First-principles data

r²SCAN run on Cr2Mn3O8 (R-3m, No. 166) finished: largest atomic moment = 3.65 μB, magnetisation = 1.39 T, size of the spin polarisation at Fermi level = 100 %, lead of parallel spins over the best other order = 34 meV per magnetic atom
r²SCAN run on LiCuNbO4 (C2/c) finished: largest atomic moment = 0.66 μB, magnetisation = 0.00 T, lead of parallel spins over the best other order = -4 meV per magnetic atom
r²SCAN run on Al4GaZnFe2 (Pnnm, No. 58) (remark: the magnetic order is undecided) finished: largest atomic moment = 1.11 μB, magnetisation = 0.00 T, size of the spin polarisation at Fermi level = 0.0 %, lead of parallel spins over the best other order = -2 meV per magnetic atom
GGA-PBE run on NiO (Fm-3m) finished: largest atomic moment = 1.37 μB, magnetisation = 0.00 T, lead of parallel spins over the best other order = -263.2 meV per magnetic atom; vs experiment: ordered moment 2 μB (for Ni, bulk)
r2SCAN+U run on Fe2CoO2F4 (P21/c, No. 14) finished: largest atomic moment = 3.84 μB, magnetisation = 0.00 T, lead of parallel spins over the best other order = -151 meV per magnetic atom
r2SCAN+U run on WCo2Cl7 (Pm, No. 6) (remark: the magnetic order is undecided) finished: largest atomic moment = 2.68 μB, magnetisation = 0.25 T, lead of parallel spins over the best other order = -84 meV per magnetic atom
r2SCAN+U run on Mn7K6Sb3O18 (P1, No. 1) finished: largest atomic moment = 4.20 μB, magnetisation = 0.10 T, lead of parallel spins over the best other order = -17 meV per magnetic atom
r²SCAN run on GaNiMnMg (F-43m, No. 216) finished: largest atomic moment = 3.84 μB, magnetisation = 0.87 T, size of the spin polarisation at Fermi level = 31 %, lead of parallel spins over the best other order = 105.1 meV per magnetic atom